DFT results

formula	space group	method	result
Co3Ir3MoTi	P-4m2, #115	SevenNet-0 (machine-learned potential)	single-crystal elastic constant C44 85.97 GPa; Poisson's ratio (Voigt–Reuss–Hill average) 0.394; vL (polycrystal) 4.626 km s⁻¹; polycrystalline transverse sound velocity 1.937 km s⁻¹; ΘD (elastic) 275.1 K
HfNI	P4/nmm, #129	r2SCAN+rVV10	theoretical lowest direct bandgap 2.632 eV